V3Mn (No. 65), ε = +2.4% along [001], all other strain components zero by DFT-PBE → mean distance to the nearest neighbour 2.484 Å, shortest distance from Mn to its first shell of neighbours 2.453 Å, longest distance from Mn to its first shell of neighbours 2.926 Å
SnCdTeSe (No. 8), same cell size and shape as SnGeTeSe by DFT-PBE → mean distance to the nearest neighbour 2.887 Å, mean distance from the Cd site to its 3 nearest neighbours 2.853 Å
AlB3N2P2, sheet, +3% biaxial strain in its plane by DFT-PBEsol → mean distance to the nearest neighbour 1.635 Å, height between the outermost atoms 3.229 Å, shortest distance from B to its first shell of neighbours 1.393 Å, longest distance from B to its first shell of neighbours 1.750 Å
MgBi2Se4, sheet, same cell size and shape as MgIn2Se4 by DFT-PBEsol → mean distance to the nearest neighbour 2.752 Å, height between the outermost atoms 11.36 Å, mean distance from the Bi site to its 4 nearest neighbours 2.800 Å
HfTiVN3 (No. 164), same cell size and shape as HfTiNbN3 by DFT-r2SCAN → mean distance to the nearest neighbour 2.182 Å, mean distance from the V site to its 6 nearest neighbours 2.154 Å
YAlO3 (No. 167), (0001) in-plane biaxial strain of +1.5%, no out-of-plane cell relaxation by DFT-PBEsol → mean distance to the nearest neighbour 1.978 Å, shortest distance from O to its first shell of neighbours 1.911 Å, longest distance from O to its first shell of neighbours 1.911 Å
Cu6In3Al2GaO12 (No. 162), (0001) in-plane biaxial strain of +2%, no out-of-plane cell relaxation by DFT-PBE → mean distance to the nearest neighbour 1.935 Å, shortest distance from Al to its first shell of neighbours 2.035 Å, longest distance from Al to its first shell of neighbours 2.035 Å
BaPbZr2O6 (P4/mmm) by DFT-PBEsol (remark: doubtful) → mean distance to the nearest neighbour 2.245 Å, lattice constant c 8.310 Å, mean distance from the Zr site to its 6 nearest neighbours 2.078 Å